DFT results

| formula | space group | case | functional | electron affinity [eV] |
|---|---|---|---|---|
| IrInSr2O6 double perovskite | - | (001) face, terminated by Sr2O2 over 2 O, from the bulk band edges | r2SCAN | 2.7 |
| cubic Cs3CoN6O12 | Fm-3, no. 202 | (110) face, terminated by O (out of N2O) over 2 O, 2 N (out of N2O) and O, from the bulk band edges | HSE06 | 3.4 |